V12NiPt3 (Pmmm)
functional: DFT-r2SCAN
occupation n_3d per V atom: 4.0
DOS-weighted average of E − EF over occupied V 3d states: -1.82 eV
occupation n_3d per Ni atom: 8.7
DOS-weighted average of E − EF over occupied Ni 3d states: -2.57 eV
occupation n_5d per Pt atom: 8.7
DOS-weighted average of E − EF over occupied Pt 5d states: -4.92 eV

monoclinic Ag2Pd2RhO6 (#12)
functional: DFT-r2SCAN
occupation n_2p per O atom: 4.9
DOS-weighted average of E − EF over occupied O 2p states: -5.14 eV